{"compound": "a-Si₃N₄ with F and NH (rearranged) plus 3.4 adsorbed HF per nm²", "system": "surface area of 1.16 nm² per cell", "method": "rev-vdW-DF2//r2SCAN+rVV10", "remark": "a rebuilt layer, which a real surface needn't reach; one patch of a glass that a learned potential made", "shift of the vacuum level from the unmodified surface (against the potential deep in the slab) [eV]": -0.38}